DFT results

Formula, Space group, System, Theory, Remark, Result
MnP-type GeNi, -, "(001)-oriented surface, film thickness 5.7 Å", RPBE, -, D(E) averaged from about 0.2 eV below to about 0.2 eV above E_F 0.521 states/eV per atom
rock-salt ScSe, Fm-3m, -, DFT (PBEsol), -, D(E) averaged from about 0.2 eV below to about 0.2 eV above E_F 0.624 states/eV per atom; average Fermi velocity 6.417 10⁵ m/s
C2Ca, Cmcm, "(001)-oriented surface, film thickness 7.1 Å", DFT (PBE), -, D(E) averaged from about 0.2 eV below to about 0.2 eV above E_F 0.243 states/eV per atom
C2HfTi, P4/mmm, "(110)-oriented surface, film thickness 4.5 Å", PW91, -, D(E) averaged from about 0.2 eV below to about 0.2 eV above E_F 0.124 states/eV per atom
CrB-type CaSi, Cmcm, "(001)-oriented surface, film thickness 15.6 Å", r2SCAN meta-GGA, -, D(E) averaged from about 0.2 eV below to about 0.2 eV above E_F 0.208 states/eV per atom
CHf, P63/mmc, -, WC, -, D(E) averaged from about 0.2 eV below to about 0.2 eV above E_F 0.089 states/eV per atom
orthorhombic NiSi, Pnma, "(001)-oriented surface, film thickness 11.2 Å", DFT-LDA, -, D(E) averaged from about 0.2 eV below to about 0.2 eV above E_F 0.400 states/eV per atom
CaSiTe3, R3m, -, optB88-vdW, -, D(E) averaged from about 0.2 eV below to about 0.2 eV above E_F 0.758 states/eV per atom
HfTe2, P-3m1, "two-dimensional crystal, 3-layer", vdW-DF-cx, -, D(E) averaged from about 0.2 eV below to about 0.2 eV above E_F 0.283 states/eV per atom
HfPtSi2, Pmn21, "(010)-oriented surface, film thickness 17.1 Å", DFT (PBEsol), -, D(E) averaged from about 0.2 eV below to about 0.2 eV above E_F 0.382 states/eV per atom
PdSe, P63/mmc, "(10-10)-oriented surface, film thickness 13.3 Å", PW91, -, D(E) averaged from about 0.2 eV below to about 0.2 eV above E_F 0.519 states/eV per atom
Cu2Sb2Sr, P4/nmm, "(100)-oriented surface, film thickness 11.5 Å", DFT (PBE), -, D(E) averaged from about 0.2 eV below to about 0.2 eV above E_F 0.315 states/eV per atom
In, -, "thin film exposing the (110) face, roughly 15 Å in thickness, outermost In sites occupied by Sb", DFT (PBEsol), -, D(E) averaged from about 0.2 eV below to about 0.2 eV above E_F 0.576 states/eV per atom
Cu2PdSn, P21/m, "(010)-oriented surface, film thickness 4.4 Å", r2SCAN meta-GGA, -, D(E) averaged from about 0.2 eV below to about 0.2 eV above E_F 0.486 states/eV per atom
NaCl-type InTe, -, -, revPBE+D3(BJ), -, D(E) averaged from about 0.2 eV below to about 0.2 eV above E_F 0.462 states/eV per atom
L12-ordered Fe3Pd, -, -, vdW-DF, -, D(E) averaged from about 0.2 eV below to about 0.2 eV above E_F 1.066 states/eV per atom; average Fermi velocity 2.923 10⁵ m/s; spin polarisation near the Fermi level -75.23 %; largest local magnetic moment (spin contribution) 2.694 μ_B
Ta, Im-3m, "(110)-oriented surface, film thickness 18.5 Å", DFT (PBEsol), -, D(E) averaged from about 0.2 eV below to about 0.2 eV above E_F 1.277 states/eV per atom
NbO2, P63/mmc, -, PBE+D3(BJ), -, D(E) averaged from about 0.2 eV below to about 0.2 eV above E_F 0.775 states/eV per atom
Co, Fm-3m, "(110) surface, 6.2 Å film", DFT-LDA, -, D(E) averaged from about 0.2 eV below to about 0.2 eV above E_F 1.191 states/eV per atom; spin polarisation near the Fermi level -70.03 %; largest local magnetic moment (spin contribution) 1.780 μ_B
Al2Cu, C2/m, "(001) surface, 4.5 Å film", r2SCAN+rVV10, -, D(E) averaged from about 0.2 eV below to about 0.2 eV above E_F 0.430 states/eV per atom
SSeTa, P63mc, "two-dimensional crystal, 1-layer", optB86b-vdW, -, D(E) averaged from about 0.2 eV below to about 0.2 eV above E_F 0.802 states/eV per atom
fluorite-type Al2Pt, Fm-3m, "(110)-oriented surface, film thickness 12.6 Å", DFT (PBEsol), -, D(E) averaged from about 0.2 eV below to about 0.2 eV above E_F 0.426 states/eV per atom
Se3Zr, P21/m, "two-dimensional crystal, 2-layer", optB86b-vdW, doubtful, D(E) averaged from about 0.2 eV below to about 0.2 eV above E_F 0.100 states/eV per atom
CsCl-type FeTi, -, -, r2SCAN meta-GGA, -, D(E) averaged from about 0.2 eV below to about 0.2 eV above E_F 0.203 states/eV per atom; average Fermi velocity 5.312 10⁵ m/s